Calculations on a single Ni adatom on bare GaN(10-10) with DFT-PBEsol (remark: the same calculation in r2SCAN+rVV10 missed its lab check on barriers; functionals disagree on its spin) yield a hopping barrier in the direction with the second-lowest diffusion barrier of 1.440 eV.
Calculations on a single Al adatom on bare Si(100), with buckled dimers (p(2×2)) with r2SCAN+rVV10 (remark: this method missed its lab check on barriers; a lower route may have been missed; may depend on the cell and k-mesh) yield a hopping barrier in the direction with the second-lowest diffusion barrier of 0.670 eV.
With DFT-PBEsol, we obtain for an isolated Al adatom on Al(111) with in-surface Co at a concentration of 1/4 ML (remark: not checked against measurements; the search for paths was incomplete; a lower route may have been missed; the adatom is partly embedded, or the surface buckles under it; probably depends on the cell's size; the clean slab's structure differs between functionals; the added element's arrangement is assumed) a hopping barrier in the direction with the second-lowest diffusion barrier of 1.530 eV.
Calculations on a single Cl adatom on uncoated AlN(10-10) with r2SCAN+rVV10 (remark: this method missed its lab check on barriers) yield a hopping barrier in the direction with the second-lowest diffusion barrier of 1.741 eV.
With rev-vdW-DF2, we obtain for a single As adatom on bare InAs(110) (remark: the same calculation in r2SCAN+rVV10 missed its lab check on barriers) a hopping barrier in the direction with the second-lowest diffusion barrier of 0.957 eV.